Compound	System	Functional	Remark	Result
dissociation of SiH$_2$N(C(CH$_3$)(NCH$_3$))(CH$_3$)* into Me-amd* and SiH$_2$* on Ru(10$\bar{1}$1)	Me-amd: N,N'-dimethylacetamidinate	r2SCAN+rVV10//rev-vdW-DF2	the same calculation in rev-vdW-DF2 missed its lab check	activation energy (E$_a$) relative to the adsorbed reactant state 0.56 eV
breakdown of CCHCCHCO already adsorbed on cobalt (0001) into CHCCHC* and CO*	-	rev-vdW-DF2	this method missed its lab check	activation energy (E$_a$) relative to the adsorbed reactant state 0.58 eV
the reaction CH2CC* → CHCC* + H* on Al/Sc-terminated Al3Sc(111)	-	r2SCAN+rVV10//rev-vdW-DF2	the same calculation in rev-vdW-DF2 missed its lab check	activation energy (E$_a$) relative to the adsorbed reactant state 0.51 eV
H-elimination step cyclo[C(CC)CHCHCHCHCH]* → cyclo[C(CC)CCHCHCHCH]* + H* on an Mo(111) slab	-	r2SCAN+rVV10//rev-vdW-DF2	the same calculation in rev-vdW-DF2 missed its lab check	activation energy (E$_a$) relative to the adsorbed reactant state 0.69 eV
reaction CH$_3$C(C)OH* → CH$_3$C(C)O* + H* on Ru/Si-terminated CsCl-type RuSi(110)	-	rev-vdW-DF2	this method missed its lab check	activation energy (E$_a$) relative to the adsorbed reactant state 0.58 eV
the reaction CH2CHCHC* → CHCHCHC* + H* on Al/Rh-terminated RhAl(110)	-	RPBE//rev-vdW-DF2	-	activation energy (E$_a$) relative to the adsorbed reactant state 0.72 eV
the reaction CH3CH2CH2* → CH3CHCH2* + H* on Si-terminated CoSi2(111)	-	r2SCAN+rVV10//rev-vdW-DF2	the same calculation in rev-vdW-DF2 missed its lab check	activation energy (E$_a$) relative to the adsorbed reactant state 1.14 eV
the reaction Al(iPr-amd)Cl2* → AlCl2* + iPr-amd* on Al-terminated θ-CuAl2(001)	iPr-amd: N,N'-diisopropylacetamidinate	rev-vdW-DF2	this method missed its lab check	activation energy (E$_a$) relative to the adsorbed reactant state 0.94 eV; transition-state energy referenced to the vapor-phase reactant -0.36 eV
CH$_3$C(CH$_2$)NCCHN* → CH$_3$C(CH)NCCHN* + H* on Co/Si-terminated CoSi(100)	-	RPBE//rev-vdW-DF2	-	activation energy (E$_a$) relative to the adsorbed reactant state 0.64 eV
CH$_3$N(CH$_2$)CH$_2$(a) → CH$_3$N(CH)CH$_2$(a) + H(a) on the Al-terminated (100) face of RuAl	-	optB88-vdW//rev-vdW-DF2	the same calculation in rev-vdW-DF2 missed its lab check	activation energy (E$_a$) relative to the adsorbed reactant state 1.22 eV
elementary step CH$_3$NCH$_2$* → CH$_3$NCH* + H* on Si-terminated MoSi$_2$(10$\bar{1}$1) (hexagonal phase)	-	optB88-vdW//rev-vdW-DF2	the same calculation in rev-vdW-DF2 missed its lab check	activation energy (E$_a$) relative to the adsorbed reactant state 1.06 eV; transition-state energy referenced to the vapor-phase reactant -0.93 eV
CH$_3$N(C)CH$_2$CH$_2$N(CH$_2$)CH$_3$* → CH$_3$N(C)CH$_2$CH$_2$N(CH)CH$_3$* + H* on Al/Ni-terminated NiAl(110)	-	RPBE//rev-vdW-DF2	-	activation energy (E$_a$) relative to the adsorbed reactant state 0.90 eV